## AlHCp adsorbed on Al/Ni-terminated NiAl(110)
r2SCAN+rVV10//rev-vdW-DF2 results
remark: the same calculation in rev-vdW-DF2 missed its lab check; some starts fell apart, so it may be short-lived
formation energy (reference species: Al(s), CH4(g), H2(g)): 5.20 eV

## SiO2/Si(001) interface, Si atom (bonded to 1 O at 1.67 Å and 3 Si at 2.36 to 2.57 Å; 1.4 Å from the defect's centre; 0.6 Å into the Si from the interface) at an O vacancy (charge 0; 0.5 Å into the amorphous SiO2 from the interface) in a stack
PBEsol ΔSCF on HSE06 geometries results
remark: atoms' shifts narrowly missed their lab check; one small model of the interface; the frozen core made Si's shifts 12% too large in test molecules
change in the same atom's Si 2p binding energy on introducing the defect: -0.46 eV
initial-state term of ΔEB(Si 2p) relative to the same atom in the defect-free model: -0.13 eV
final-state component of the Si 2p CLS vs. the same atom in the defect-free cell: -0.33 eV

## BaPd2Sb2 (space group P4/nmm, No. 129), r2SCAN-relaxed structure
HSE results
specific Sharvin conductance, (001) plane: 0.166 ×10¹⁵ S/m²
specific Sharvin conductance, (100) plane: 0.528 ×10¹⁵ S/m²
specific Sharvin conductance, (110) plane: 0.524 ×10¹⁵ S/m²
specific Sharvin conductance, (101) plane: 0.491 ×10¹⁵ S/m²
specific Sharvin conductance, (111) plane: 0.503 ×10¹⁵ S/m²

## NH2 dissociation to NH + H on Mo(110) with 12.5 preadsorbed NH per nm², supercell area of 1.12 nm²
harmonic transition-state theory on r2SCAN+rVV10//rev-vdW-DF2 results
remark: the same calculation in rev-vdW-DF2 missed its lab check on clean surfaces' barriers; the barrier may be too high, as the path starts above the reactants' lowest state
log10 k_fwd (s⁻¹) at 200 °C: 3.2
log10 k_fwd (s⁻¹) at 300 °C: 4.9
log10 k_fwd (s⁻¹) at 400 °C: 6.2

## 4H-SiC (space group P63mc, No. 186), interstitial gold atom, total magnetic moment 0 μB for q = +1 and 1 μB for q = 0, metastable configuration at q = +1
r²SCAN results
remark: one charge is never the lowest (negative U); this method missed its lab check
(0/+1) charge transition level above the VBM: 1.51 eV
(0/+1) charge transition level below the CBM: 1.10 eV

## the gas-phase abstraction MoCl5 + CH3 → MoCl4 + CH3Cl
ωB97X-D3(BJ) results
standard entropy of activation at 298 K (p° = 1 bar) on the triplet surface with respect to infinitely separated reactants: -164.3 J/(mol K)
ΔZPVE from separated reactants to the transition state on the triplet PES: 17.1 kJ mol⁻¹

## fluorine incorporated in place of oxygen in an amorphous oxide of In, Ga and Zn in the atomic ratio 1:1:4, O site originally coordinated by Ga (1.82 Å) and two Zn (1.90 and 1.94 Å)
HISS results
remark: a learned potential made the glass; not checked against measurements; one site in one model
O vacancy filling energy relative to ½F2 (q = 0 empty, q = +1 filled, EF at the CBM, negative if exothermic): -4.25 eV
O vacancy filling energy relative to ½F2 (q = +2 empty, q = +1 filled, EF at the CBM, negative if exothermic): -5.34 eV

## In-Ga-Zn oxide (amorphous, 1:3:2 metal atomic ratio), O atom (bonded to 1 In and 3 Zn at 1.97 to 2.12 Å), quenched structure 1, no defects
r²SCAN results
remark: such values missed their lab check; a learned potential made the glass
NQCC C_Q for ¹⁷O: 1.44 MHz
electric field gradient asymmetry parameter: 0.38

## hydroxylated α-Al2O3(0001) slab carrying 15.3 bridging OH groups per square nanometer of surface, surface O atom (bonded to H and Al, and to Ta of the adsorbate; donating an H bond to O; 0.8 Å above the adsorbate-free surface's top heavy atom) beside intact adsorbed TaCl5, θ = 0.73 nm⁻²
PBEsol ΔSCF on r2SCAN+rVV10 geometries results
remark: its lab check passed, but had no case like this; a bond of the surface opens
O 1s XPS peak position on a binding-energy scale zeroed at the adsorbate-free surface's vacuum level and calibrated with one measured line: 535.81 eV
oxygen 1s core-electron binding energy shift (ΔCEBE) from the same level in the substrate: 1.47 eV

## NiSi2, open step edge parallel to [11-2] between (111) terraces, fluorite structure, unreconstructed, terrace ending in a whole Si-Ni-Si layer, one layer high, from the vicinal (132) surface with terraces 7.6 Å wide, third lowest-energy edge termination in PBEsol at midway chemical potentials, whose least coordinated atom is Ni with 4 neighbours, with 1 fewer Si atom per period than the crystal and its terraces would have, mean over the Ni atoms with 7 neighbours within 2.80 Å
GGA-PBEsol results
atomic shift from the bulk-truncated position perpendicular to the vicinal plane (positive toward the vacuum): -0.05 Å
average bond length change relative to bulk: -0.8 %
centroid of the occupied d-projected DOS with respect to EF: -3.21 eV

## In_Al near the a-Al2O3/a-InGaZnO4 interface, interface 1, depth 0.2 Å into a-InGaZnO4, 5 oxygen neighbors
TASK results
remark: one site in one model; shallow levels aren't counted
preferred charge state for a Fermi level at the valence band top of amorphous InGaZnO4: 2 e
thermodynamically stable charge state for EF at the a-InGaZnO4 CBM: 0.00 e

## TiC (space group Fm-3m, No. 225), randomly distributed Ti vacancies, 12% of Ti sites, equivalent to 5.8 per 100 total lattice sites
GGA-PBEsol results
remark: many defects may have changed form on relaxing; some light atoms bonded to each other
r.m.s. atomic displacement √⟨u²⟩ relative to the lattice sites: 0.25 Å
largest principal strain against the perfect crystal at equal volume (in any cell, uncertain by up to 2 points): 0.4 %